formula & symmetry & case & theory & remark & result \\
\hline
a-In-Ga-Zn-O (In:Ga:Zn = 1:1:4) containing an H_i defect & - & structure 2, 156 atoms per cell & r²SCAN + transition-state theory & a learned potential made the glass; not checked against measurements & ratio of proton to deuteron diffusion coefficients at 100 °C 1.4; ratio of proton to deuteron diffusion coefficients at 200 °C 1.4 \\
gaseous P(NEt2)2 & - & name: bis(diethylamido)phosphorus & ωB97M-V//ωB97X-D3(BJ) & not checked against measurements & adiabatic electron affinity E_ea 0.60 eV \\
fluorinated m-ZrO₂(1̄11), F areal density 18.0 × 10¹⁴ cm⁻² & - & reaction ZrCl4* → Zr vacancy + ZrCl4(g) at a top Zr atom (originally bonded to 6 F; already out on the surface, 6.4 Å from its lattice site), 1.33 nm² cell of a rebuilt version of the surface & rev-vdW-DF2//r²SCAN+rVV10 & not checked against measurements; a state may be metastable; the surface has many rebuilt forms, and lower ones may exist; the surface is metastable, as it has a lower form & desorption energy (E_des) of the etch product 1.60 eV \\
monoclinic zirconia & P2₁/c & pair made of tantalum replacing zirconium and nitrogen replacing oxygen, charge +1, spin 1/2, on the O site with 3 Zr at a mean 2.09 Å, about C1 symmetry, nucleus: Ta with 6 O at 1.93 to 2.20 Å and 1 N at 2.03 Å, part of the defect, 2.03 Å from the atom with the most spin & PBEsol on HSE06 geometries & transition-metal guests' couplings missed their lab check; this charge is never the stable one; the isotropic part lacks core polarization & ¹⁸¹Ta anisotropic hyperfine parameter b (A∥ = a + 2b) -2.50 MHz \\
Cu-for-Al substitution at the Al₃Sc(111)‖bilayer-graphene coincidence interface & - & one solute atom per 0.87 nm², matched at 3:16 surface cells, rotated by 30°, graphene strained by 1.8% and 1.8% & RPBE+D4 & not checked against measurements; an idealized interface, with no sites tried inside the graphene & lowest segregation energy, referenced to a substitutional site in bulk Al₃Sc (negative values favour segregation) 0.45 eV \\
bare Si(111), with adatoms and rest atoms (2×2) & - & surface Si atom (bonded to 3 Si, and to C of the adsorbate; 1.1 Å below the adsorbate-free surface's top heavy atom) beside reacted AlMe3 (split into C2H6Al (on Si) and CH3 (on Si)), coverage 0.65 per nm² & r²SCAN+rVV10 & the real surface's full reconstruction is left out; other products may be lower & minimum Si–Si bond length 2.37 Å; Si-Si bond length (max) 2.39 Å; bond length between surface Si and adsorbate C 1.89 Å \\
gaseous VCl3(SMe) & - & name: trichloro(methanethiolato)vanadium & binary-encounter-Bethe (BEB) theory on G0W0 levels//ωB97X-D3(BJ) & not checked against measurements & total electron impact ionisation cross-section at 10 eV 0.0189 Å²; total electron impact ionisation cross-section at 12 eV 0.493 Å²; total electron impact ionisation cross-section at 15 eV 3.10 Å²; total electron impact ionisation cross-section at 20 eV 8.01 Å²; total electron impact ionisation cross-section at 30 eV 14.5 Å²; total electron impact ionisation cross-section at 50 eV 19.6 Å² \\
zinc selenide (ZnSe) & - & cadmium replacing zinc & r²SCAN with HSE06 band edges & - & stable dopant charge state q (the only one) 0.00 e \\
alpha-alumina & R3̄c & pair made of an oxygen vacancy and carbon replacing oxygen, M_tot = 0 μ_B at q = 0, M_tot = 1 μ_B at q = -1 & r²SCAN & this method missed its lab check & transition level ε(-/0) measured from the VBM 4.12 eV; transition level ε(-/0) measured down from the CBM 3.03 eV \\
amorphous InGaZnO₄ surface model (OH coverage = 6.9 nm⁻²) & - & band of the symmetric Sn-C stretch of CH3 bonded to Sn (one mode per cell) at the reacting site before the step O-SnMe3* + H2O → O-SnMe2(OH)* + CH4 (earlier: SnMe4 binds at O-H and loses Me as CH4), cell area 1.2 nm² & GGA-PBEsol & not checked against measurements; one small patch, and a learned potential made the glass & IR intensity per cell with the field normal to the surface 4.6 km/mol \\
4H-silicon carbide & - & pair made of the carbon self-interstitial and vanadium replacing silicon, 4H polytype, charge +1, spin 1, on the quasi-cubic site of Si, about C3v symmetry, nucleus: C with 1 C at 1.32 Å and 3 Si at 1.92 Å, 3.07 Å from the atom with the most spin & PBEsol on HSE06 geometries & the ground state is unsure & isotropic ¹³C hyperfine coupling constant -3.79 MHz; b(¹³C) (where A∥ = a + 2b) -1.93 MHz; spin density integrated over the atom's Voronoi cell 0.102 electrons \\
amorphous SiO₂ on an amorphous InGaZnO₄ substrate & - & Zn atom (bonded to 3 O at 2.00 to 2.07 Å and 1 S at 2.56 Å; bonded to the added S; 2.7 Å into the amorphous InGaZnO4 from the interface) at an O vacancy with added S (charge 0; 1.5 Å into the amorphous InGaZnO4 from the interface) in a stack & HSE06 ΔSCF & atoms' shifts narrowly missed their lab check; one small model of the interface & Zn 2p binding energy shift relative to the average inside the defect-free amorphous InGaZnO₄ 0.40 eV \\
reaction Ni(CH₂CHCH₂)₂* → Ni(CH₂CHCH₂)(CH₂CHCH)* + H* on Ni-terminated δ-Ni₂Si(100) (axes b < a < c) precovered with 2.9 CH₂CHCH₂ per nm² & - & surface cell area 1.05 nm² & rev-vdW-DF2 & the layer rearranges into a higher form than its reference, and a lower one may exist & C–H distance in the transition state, breaking bond 1.78 Å; magnitude of the TS imaginary frequency with the slab atoms held fixed 680 cm⁻¹; net Bader charge of the adsorbate at the transition state -0.42 e; ZPE correction to the forward barrier -0.15 eV \\
Cl GB diffusion, Σ5 (001) twist boundary in fcc Ir & - & - & r²SCAN & this method missed its lab check & diffusion barrier of the Cl_IrV_Ir pair along [310] 2.49 eV; diffusion barrier of the Cl_IrV_Ir pair along [1̄30] 2.49 eV \\
NH₂/NH-terminated amorphous Si₃N₄ (4.3 NH₂/nm², 4.3 NH/nm²) & - & band of the Si-N stretch of NH2 bonded to Si (mixed with the motion of the slab's own bonds; 6 modes per cell), cell area 1.2 nm² & r²SCAN+rVV10 & not checked against measurements; one small patch, and a learned potential made the glass & IR intensity per cell with the field normal to the surface 120 km/mol \\
CH₃O* → HCHO* + H* on the Al-terminated Ni₂Al₃(101̄1) surface & - & - & RPBE//rev-vdW-DF2 & not checked against measurements & energy change of the surface reaction, each species adsorbed on its own 0.21 eV \\
α-cristobalite SiO2(101) with 4.9 single silanols per nm² & - & loss peak (mostly the O-H stretch of weakly hydrogen-bonded OH bonded to Si; the lower in wavenumber of 2 such) in the infrared difference spectrum (after less before, reacting groups only, field normal to the surface, 20 cm-1 line width) of the step La-O-H* + HfCl4 → La-O-HfCl3* + HCl (earlier: LaCp3 binds at O-H and loses Cp as CpH, then H2O replaces the grafted group's Cp with OH, releasing CpH (twice)), 1.6 nm² cell & r²SCAN+rVV10 & not checked against measurements; other bonds also changed, which the equation doesn't show; the product may have lower forms & per-cell reduction in infrared intensity I_IR, from peak height as a single-line equivalent 19 km/mol \\
aqueous Si-O scission with OH⁻ as the etching species (SiF₃-OSiH₃ cluster for SiO₂) & - & etchant at 1 mol/L, no additional explicit waters, associative path & DLPNO-CCSD(T)/CBS//B3LYP-D4 plus ωB97M-V/SMD solvation & this method missed its lab check; with so few waters the barrier may be far off & free energy of activation ΔG_act (25 °C, max. rise from reactants or any prior minimum) 90.9 kJ mol⁻¹; log₁₀(k_TST/s⁻¹) per bond (25 °C, [etchant] = 1 M) -3.1 \\
amorphous form of Ga₂O₃ & - & Ga atom (neighbours O at 1.83 and 1.91 Å; H at 1.56 Å; nearest metal Ga at 2.70 Å; 1.12 Å from the defect) at an O vacancy with one H 2.1 Å away (charge 0; as H on metal; the missing O was bonded to 3 Ga; the metals nearest to the vacant site are Ga at 1.1 Å, Ga at 1.8 Å, Ga at 3.0 Å, Ga at 3.5 Å and Ga at 3.7 Å) & LAK on r²SCAN geometries & not checked against measurements; a learned potential made the glass; the isotropic part lacks core polarization; this form is never the stable one in HSE06 & isotropic hyperfine coupling a_iso of gallium-69 33.0 MHz; ⁶⁹Ga principal hyperfine coupling (smallest in magnitude) -43.0 MHz; ⁶⁹Ga hyperfine tensor eigenvalue of second-largest magnitude -47.0 MHz; ⁶⁹Ga HFC tensor principal value of greatest magnitude 190 MHz \\
free-standing (111) slab of polar orthorhombic (Pca21) HfO₂ with 6 cation layers & - & P_s ∥ c, OH⁻-covered positive face and H⁺-covered negative face (1 each), 2 Gd on Hf and 1 V_O per 45 Å² cell, dopants in the surface cation layer under the OH⁻ & PBEsol on r²SCAN+rVV10 geometries & not checked against measurements; includes a lasting rearrangement of the host; sensitive to the arrangement of H & dopant-induced shift in the vacuum-level step ΔE_vac (P+ surface minus P− surface) -0.90 eV \\
clean Ru(0001) surface & - & band of the symmetric C-H stretch of CH3 bonded to three Ru (one mode per cell) at the reacting site after the step AlMe2(OiPr) → AlMe(OiPr)* + Me*, cell area 1.0 nm² & GGA-PBEsol & not checked against measurements; the product may have lower forms & IR intensity per cell with the field normal to the surface 0.0 km/mol \\
amorphous Ga-Zn oxide (Ga:Zn = 5:1) & - & O atom (bonded to 3 Ga at 1.84 to 1.89 Å), defect-free, quenched sample 4 & LAK on r²SCAN geometries & such values missed their lab check; a learned potential made the glass & ¹⁷O QCC (C_Q) 5.22 MHz \\
gallium nitride (GaN) & - & tungsten replacing gallium, charge +1, spin 1, about C3v symmetry, nucleus: N with 1 W at 1.98 Å and 3 Ga at 1.98 to 1.99 Å, 1.98 Å from the atom with the most spin, mean of 3 alike & r²SCAN on HSE06 geometries & - & e²Qq/h (¹⁴N) -0.65 MHz; spin density integrated over the atom's Voronoi cell 0.073 electrons \\
Br/1H-MoS₂ (one Br atom, free-standing monolayer, one top-side V_S) & - & saddle-point configuration for penetration & RPBE-D3(0) on r²SCAN+rVV10 geometries & bonds of the sheet break open & total magnetization 1 Bohr magnetons \\
amorphous SiC:H with a hydrogen content of 42 at.% (simulation cell Si₄₀C₄₄H₆₀) & - & reaction Si-H + CH3OH → Si-OCH3 + H2 of one molecule with one Si-H bond, at one 1.5 Å bond picked for a low transition state and for a low product, with the attacked Si bonded to 1 H and 3 C, and the leaving H to 1 Si & PBE0-D3(BJ) on r²SCAN+rVV10 geometries & barely checked against measurements; the glass is a bond-switching model; probably about 0.2 eV too low, to judge by coupled cluster on molecules & energy of the activated complex relative to the free gas and the bare glass 1.44 eV; activation energy relative to the molecule's lowest-energy state next to the bond 1.63 eV \\
fluorinated wurtzite ZnO(101̄0) with 11.9 F per nm² & - & etch step HF(g) → F (on 3 Zn) + H (on 1 O), with the surface's O-Zn parted (HF splitting its H-F bond, starting over Zn and O), 1.34 nm² surface cell & HSE06-D3(BJ)//r²SCAN+rVV10 & not checked against measurements; a higher saddle may lie on the way; a lower path may exist; the saddle covers only a later part of the step; the surface is metastable, as it has a lower form & barrier height above the first point on the reaction path 0.06 eV; energy of the transition state with respect to the infinitely separated reactants -0.75 eV; ΔE‡_overall (maximum of E_j − E_i with state j after state i) 0.06 eV \\
bare (100) surface of TiN & - & ordered monolayer of the sulfonic acid C10H5F17O3S (R-SO3H → RSO3* + ½ H2, R = 1H,1H,2H,2H-perfluorodecyl), 2.8 molecules/nm², 1 per cell & rev-vdW-DF2 & this kind of calculation missed its lab check; such changes were mostly too negative & work function difference (coated minus uncoated) 1.47 eV \\
zinc-blende GaP & F-43m & Cd on Ga's site next to interstitial H, charge -1, spin 1/2, about C3v symmetry, nucleus: Cd with 4 P at 2.50 to 2.68 Å, part of the defect, 4.18 Å from the atom with the most spin & HSE & this charge is never the stable one; the isotropic part lacks core polarization & Fermi contact coupling constant of ¹¹¹Cd -1228 MHz; axial hyperfine parameter b of ¹¹¹Cd (defined by A∥ = a + 2b) -56.6 MHz \\
aluminum nitride (AlN) & F4̄3m & sheared along [11̄0] on (111), cell otherwise free to relax & RPBE & - & τ_true at shear strain γ = 21% 11.9 GPa; τ_true at shear strain γ = 24.5% 12.8 GPa; τ_true at shear strain γ = 28% 13.5 GPa; τ_true at shear strain γ = 31.5% 13.7 GPa; τ_true at shear strain γ = 33.2% 13.6 GPa; τ_true at shear strain γ = 35% 12.9 GPa \\
bare RuAl(110) & - & surface Ru atom (bonded to H, 6 Al and 4 Ru; level with the adsorbate-free surface's top heavy atom) beside intact adsorbed dicobalt hexacarbonyl tert-butylacetylene, coverage 1.00 per nm² & RPBE ΔSCF on r²SCAN+rVV10 geometries & its lab check passed, but had no case like this; partly dissociated, with a bond stretched by over 18%; its calibration, in a metal, may not carry over; at best metastable, as a reacted form is lower & E_B(Ru 3d5/2) (E_F = 0, calibrated to one experimental line) 278.61 eV \\
reaction Ti(CH3CH(CH3)O)(CH3C(CH3)O)* → Ti(CH3CH(CH3)O)* + CH3C(CH3)O* on Si/Ti-terminated Ti5Si3(0001) & - & - & harmonic transition-state theory on RPBE//rev-vdW-DF2 & the program warned about an electronic state; the saddle has no imaginary mode on a rigid slab & base-10 logarithm of the forward reaction rate constant in s⁻¹ at 200 °C 7.0; base-10 logarithm of the forward reaction rate constant in s⁻¹ at 300 °C 8.0; base-10 logarithm of the forward reaction rate constant in s⁻¹ at 400 °C 8.6; log10 k_b (s⁻¹ per site, unit coverages) at 300 °C 7.4 \\
PtAl & P213 & added Al atom, having taken the site of one Pt, which it pushed off & r²SCAN + defect scattering theory & not checked against measurements; only the initial slope, as a whole at.% may add far less; may not be converged with the cell's size; a host atom left its site as it relaxed & Δρ_0/c in the dilute limit 67.6 μΩ cm per at.% \\